First-principles data

compound; space group; case; theory; surface energy σ [J m⁻²]; measured
Li4PdCrO6 (131); No. 5; -; r2SCAN+rVV10; 1.08; -
Nb5Mo (11-1); No. 12; -; r2SCAN meta-GGA; 2.64; -
AuAl16Ti7O40 (011); No. 42; -; r2SCAN meta-GGA; 1.04; -
ordered AgGaSe0.5S1.5 (101); No. 5; -; r2SCAN meta-GGA; 0.46; -
KPt2In2 (001); No. 139; -; r2SCAN+rVV10; 0.89; -
Sr2CuO2Se (113); No. 123; -; r2SCAN meta-GGA; 0.82; -
NiGeTeO6 (110); No. 102; -; r2SCAN+U; 1.27; -
UNi2Ge2; I4/mmm; (102) surface; r2SCAN meta-GGA; 1.43; -
Y2ScRu (031); No. 62; -; r2SCAN meta-GGA; 1.18; -
HfPd7P2; I4/mmm; (001) surface; r2SCAN meta-GGA; 0.98; -
Li2CuCo2O6; C2/m; (131) surface; r2SCAN meta-GGA; 0.95; -
ReGe2 (10-1); No. 12; -; r2SCAN meta-GGA; 1.43; -
ordered Mg0.2Cd0.8Te (210); No. 82; -; r2SCAN meta-GGA; 0.29; -
cubic Y2O3 (111); -; -; r2SCAN meta-GGA; 1.07; Y2O3 (cubic, Ia-3): mean surface energy = 1.66 J/m² (surface enthalpy)
Y2TiN (001); No. 71; -; r2SCAN+rVV10; 1.02; -
Ag3In(PO4)2; C2/m; (112) surface; r2SCAN meta-GGA; 0.62; -
WCl2; Cmce; (311) surface; r2SCAN meta-GGA; 0.13; -
La27CrIr17 (001); No. 1; -; r2SCAN meta-GGA; 0.84; -
NiGeO3; R-3; (10-17) surface; r2SCAN+U; 1.27; -
Hf6PtAl2; P-62m; (10-11) surface; r2SCAN meta-GGA; 2.11; -
NaGaCl4 (010); No. 19; -; r2SCAN+rVV10; 0.25; -
Er3Zn7Ga4 (201); No. 12; -; r2SCAN meta-GGA; 1.29; -
LaNi2Si; Cmcm; (130) surface, no spin; r2SCAN meta-GGA; 1.34; -
Ba3Ga3N5; C2/c; (100) surface; r2SCAN meta-GGA; 0.62; -